We ran RPBE on r2SCAN geometries on Ti on Mo's site in MoP [P-6m2] (remark: not checked against measurements) and found that its defect formation energy of dissolved Ti, chemical potentials fixed by bulk Ti and bulk Mo is -0.87 eV.
We ran ωB97M-V/C-PCM//B3LYP-D4 on the O-O-bond-conserving cleavage of the Si-N bond of Si(NH2)F2-NHSiH3 by anionic HO2⁻ in water (cluster model of silicon nitride) (3 additional explicit waters, etchant concentration 1 mol/L, associative mechanism, alternative to the lowest-energy path located) (remark: this method missed its lab check; ωB97M-V's Si-N barriers are far below those from measured etch rates) and found that its ΔG‡(25 °C, largest rise from reactants or any earlier minimum) is 54.5 kJ mol⁻¹.
When the 84 O atoms in amorphous multicomponent oxide with In, Ga and Zn cations in a mole ratio of 1:1:4 (defect-free quenched configuration #5) is calculated with r2SCAN (remark: not checked against measurements; a learned potential made the glass), the mean O 1s core-level binding-energy shift in the initial-state approximation for the 4 sites coordinated by 2 Ga and 1 Zn, referenced to the mean of all O sites is 0.13 eV, the mean O 1s core-level binding-energy shift in the initial-state approximation for the 8 sites coordinated by 1 Ga and 2 Zn, referenced to the mean of all O sites is -0.15 eV, the mean O 1s core-level binding-energy shift in the initial-state approximation for the 12 sites coordinated by 1 Ga and 3 Zn, referenced to the mean of all O sites is 0.18 eV, the mean O 1s core-level binding-energy shift in the initial-state approximation for the 9 sites coordinated by 2 In and 2 Zn, referenced to the mean of all O sites is 0.09 eV, the site-averaged initial-state O 1s core-electron binding energy (CEBE) shift in the 1 In + 1 Ga + 1 Zn coordination environment (9 sites, zero at the mean of all O) is -0.27 eV and the site-averaged initial-state O 1s core-electron binding energy (CEBE) shift in the 1 In + 1 Ga + 2 Zn coordination environment (8 sites, zero at the mean of all O) is 0.25 eV.
We ran r2SCAN on r2SCAN+rVV10 geometries on an I atom (bonded to Hf; one of 4 alike) of intact adsorbed HfI4 on amorphous SiO2 with 2.1 OSiMe3 and 2.1 OH per nm² (coverage 0.69 per nm²) (remark: one small patch, and a learned potential made the glass; the surface is metastable, as it has a lower form) and found that its Bader atomic charge q(I) in the electronic ground state is -0.56 e, its Bader atomic charge q(I) in the core-hole final state, hole charge counted is 0.10 e, its adsorbate Bader electron gain in the core-hole state (overstates charge transfer) is 0.12 and its initial-state I 3d5/2 CLS range over like atoms (max − min) is 0.34 eV.
When the reactant complex of the gas-phase protolysis NbH3Cp2 + HCl → NbH3CpCl + CpH (total electron spin 0) is calculated with PW6B95-D3(BJ)//ωB97X-D3(BJ) (remark: not checked against measurements), the enthalpy change from the free reactants at 298 K is -29.1 kJ mol⁻¹.
When calcium diffusing by the vacancy mechanism in AuAl2 [#225] (substitutional on the Al site, paired with an Al vacancy, chemical potentials limited by the elemental phases or spontaneous vacancy formation, competing compounds neglected) is calculated with optB86b-vdW on r2SCAN geometries (remark: the same calculation in r2SCAN missed its lab check; may not be converged with the cell's size; diffusion in real samples may be far faster), the Ea for diffusion, equilibrium cv, Au-rich is 1.53 eV and the Ea for diffusion, equilibrium cv, Al-rich is 2.19 eV.
When the etch step *RuO + *O → RuO2(g) (the Ru is an adatom, and takes O from the terrace) on Ru(10-10) with 9.8×10¹⁴ O/cm² on its terrace (surface unit cell of 0.92 nm²) is calculated with RPBE//r2SCAN+rVV10 (remark: not checked against measurements; a structure isn't fully relaxed; another form of the site takes a further ligand with no barrier; its electronic state is in doubt; r2SCAN+rVV10's magnetism here may be an artefact; the open-shell product is less sure), the ΔE_rxn (to separated products) is 0.87 eV.
When an O atom (bonded to 1 In, 1 Ga and 1 Zn; 2.95 Å from the defect) at interstitial H (charge -1; as a hydroxyl; nearest metals Zn at 2.5 Å, Ga at 2.5 Å, Ga at 2.6 Å, Zn at 2.9 Å and Ga at 3.1 Å) in amorphous multicomponent oxide with In, Ga and Zn cations in a mole ratio of 1:2:1 is calculated with r2SCAN (remark: such values missed their lab check; a learned potential made the glass; it may ionize in a larger cell; metals trap two of the electrons, and in HSE06 such forms are almost never as stable as charge +1; includes a lasting rearrangement of the glass), the ¹⁷O C_Q is -5.45 MHz and the quadrupolar asymmetry is 0.78.